First-principles data

We ran r²SCAN on PdW/a-Al2O3 (remark: a learned potential made the glass; this method failed a lab check: effective work function on HfO₂) and found that its EWF is 4.548 eV. We ran r²SCAN+rVV10 with HSE06 band edges on a film of niobium diboride (0001) (P6/mmm) on silicon nitride (10-10) (P31c) (remark: this method failed a lab check: a barrier's change between two metals on one substrate) and found that its φBn is 3.84 eV and its φBp is 2.30 eV. We ran r²SCAN with HSE06 band edges on a calcium monosilicide contact on silicon(001), with Hf segregation (remark: this method failed its lab check) and found that its φBn is 0.56 eV and its φBp is 0.55 eV. When an a-SiO2/largely crystalline HfO2 stack with a dipole layer of 75% Ta/25% V oxide is calculated with r²SCAN with HSE06's opening (remark: a learned potential made the glass), the calculated VBM-to-CBM gap of the slab is 3.594 eV. We ran r²SCAN+rVV10 on platinum(111)/rhenium trioxide (110) (rhenium trioxide type) and found that its separation between the metal and substrate slabs is 2.09 angstrom. We ran r²SCAN+rVV10 on aluminum(001)/C-ended molybdenum monocarbide (0001) (tungsten carbide type) and found that its separation between the metal and substrate slabs is 1.04 angstrom. We ran r²SCAN+rVV10 on copper(111)/Al-ended Nb2AlC(0001) (211 MAX type) (remark: this method failed its lab check) and found that its work of interfacial separation per unit area is 3.51 J/m2, its work of adhesion (capped at twice the metal surface energy) is 3.51 J/m2 and its equilibrium wetting angle θeq is 27 degrees. We ran r²SCAN on Sc impurity at the Ni site of the NiSi(100)/Si(111) heterointerface (0.65×10¹⁴ per cm²) (remark: another sort of site lies lower; the contact is strongly strained; an idealized interface; this method failed its lab check) and found that its E(solute at interface) − E(solute in bulk NiSi) is -1.34 eV.